Simulation summary

[HSE06] BaCaSn₂Te₄ (barium calcium tin telluride) [P2/m, no. 10]: conduction-band effective mass = 0.22 m0